Computed values

zirconium carbide in P63/mmc, no. 194 by PBEsol -> unit cell dimension a 3.343 Å, unit-cell parameter c 5.252 Å, theoretical density 6.745 g/cm³, average distance from each atom to its closest neighbor 2.334 Å, average distance from C to its 6 nearest neighbors 2.334 Å; vs experiment: ZrC (rocksalt, Fm-3m): density 6.5 g/cm³ (298 K)
copper(II) selenide in P4/nmm, no. 129, 2D slab, number of layers: 4 by PBE+D3(BJ) -> average distance from each atom to its closest neighbor 2.427 Å, thickness between the outermost atoms 18.97 Å, average spacing between adjacent layers 5.272 Å
O4RuTi(100) slab in Cmmm, no. 65, d_slab = 6.4 Å by WC -> near-Fermi-level density of states (DOS, window half-width ≈ 0.2 eV) 0.685 states/eV per atom
C6Si5Sn in P3m1, no. 156, point defect V_C× (site 3 of 6), 48-site supercell by LDA (remark: doubtful: the moment doesn't fit the electron count, so bands are partly filled on this k-mesh) -> total spin moment m_s of the cell 0.867 Bohr magnetons, maximum site-projected spin moment 0.353 Bohr magnetons
beta-yttrium disilicate(110) slab in C2/m, no. 12, d_slab = 10.8 Å by PBEsol -> ionisation energy 6.31 eV
CMoNTa(11-20) slab in P-6m2, no. 187, d_slab = 5.4 Å by r²SCAN -> near-Fermi-level density of states (DOS, window half-width ≈ 0.2 eV) 0.269 states/eV per atom
ordered Mg0.5Zn0.5O(110) slab in P4/mmm, no. 123, d_slab = 8.5 Å by PBEsol -> ionisation energy 4.57 eV
hexagonal close-packed sodium(0001) slab, d_slab = 12.4 Å by r2SCAN+D3(BJ) -> work function Φ 3.02 eV; vs experiment: Na (phase not stated): work function 2.75 eV (polycrystal or average over low-index faces)
SSeW in R3m, no. 160, 2D slab, 1-layer-thick film by r²SCAN -> direction-averaged hole mass m_h (harmonic mean) 0.471 mₑ
ordered MoSe1.25S0.75, 2D slab by r²SCAN (remark: doubtful) -> CBM depth below vacuum 3.85 eV
RbKSn2O3 in R-3m by SCAN -> direction-averaged hole mass m_h (harmonic mean) 0.221 mₑ
ordered Ga0.5Al0.5P in R3m, no. 160, point defect Al_Ga×, relative to the pure elements, supercell of 28 atoms by r²SCAN (remark: doubtful: it includes the strain energy of another functional's geometry) -> E_f -0.49 eV
BiSb3Se3Te3 in Cm, sheet, 1 layer by PBE+D3(BJ) (remark: doubtful) -> CBM depth below vacuum 4.69 eV
BaO6PbSrTi in Pmm2, no. 25 by SevenNet-0 (machine-learned potential) -> enthalpy of formation -2.42 eV per atom
O3-NaRhO2 in R-3m, neutral Na vacancy, 28-atom cell by PBEsol -> average outward movement of the atoms coordinating the defect site 0.042 Å, largest displacement of a host atom 0.086 Å
AlAsIn2Sb2 in P3m1, no. 156 by SevenNet-0 (machine-learned potential) -> volume 32.0 Å³/atom
Mg2Ge3O8 in C2/m by MACE-MPA-0+D3(BJ) (machine-learned potential) -> volume 10.5 Å³/atom
alpha-lithium gallate by HSE06 -> calculated band-gap energy 5.83 eV; vs experiment: LiGaO2 (orthorhombic, Pna21): band gap 5.6 eV
Ni2GeSi in P21, (100) surface, 13.7 Å film by PBEsol -> average distance from each atom to its closest neighbor 2.336 Å, film thickness (nucleus to nucleus) 12.61 Å, shortest nearest-neighbor distance 2.237 Å
Cu2As in P4/nmm, (100) surface, 7.5 Å film by PBE -> near-Fermi-level density of states (DOS, window half-width ≈ 0.2 eV) 0.507 states/eV per atom
ordered W0.5Mo0.5O3 in Pmma, no. 51 by PBEsol -> volume 13.9 Å³/atom
ordered In0.5GaAl0.5O3 in R3, no. 146, point defect Al_Ga× (site 2 of 2), relative to the pure elements, supercell of 40 atoms by MACE-MPA-0 (machine-learned potential) -> E_f -2.81 eV
D022 titanium trialuminide by SevenNet-l3i5 (machine-learned potential) -> volume 15.9 Å³/atom
C40 vanadium disilicide(0001) slab in P6422, no. 181, d_slab = 10.5 Å by BLYP -> near-Fermi-level density of states (DOS, window half-width ≈ 0.2 eV) 0.622 states/eV per atom, spin polarization around the Fermi energy -9.07 %, maximum site-projected spin moment 1.159 Bohr magnetons
AlAsIn2P2(010) slab in Cm, no. 8, d_slab = 4.1 Å by SCAN -> CBM depth below vacuum 3.57 eV
CoPd in C2/m by BLYP -> magnetization M 1.08 μB per atom; vs experiment: CoPd (Fm-3m): saturation moment per atom 1.16 μB (extrapolated to 0 K and infinite field, magnetic induction)
defect stannite zinc indium selenide(101) slab, d_slab = 10.2 Å by r²SCAN -> ionisation energy 6.03 eV
β-indium monoselenide, 2D slab, number of layers: 2 by PET-OMAD-S+D3(BJ) (machine-learned potential) -> energy of cleavage 0.50 J m-2
CuRu2Ti in P4/mmm, no. 123 by r²SCAN -> calculated band-gap energy 0.00 eV
In4Ga2P3As3 in P1, neutral In vacancy (site 4 of 4), 24-atom cell by LDA (remark: doubtful) -> total spin moment m_s of the cell 0.001 Bohr magnetons, maximum site-projected spin moment 0.000 Bohr magnetons
InSb3Te6, point defect P_Te (site 5 of 6) in a sheet, x_P = 8.33% by PBE (remark: doubtful) -> work function Φ 4.87 eV
H6LaO6Y in P-6, no. 174, point defect V_H× (site 2 of 2), relative to the pure elements, supercell of 28 atoms by rVV10 (remark: doubtful: it includes the strain energy of another functional's geometry) -> E_f 2.63 eV